We ran LAK on TiGeO4 (Pnc2, No. 30) (on the lattice of SnGeO4) and found that its me* is 1.34 m_0.

When ottemannite Sn2S3 (+2.25% shear strain between [010] and [001]) is calculated with LDA (remark: doubtful), the me* is 0.81 m_0.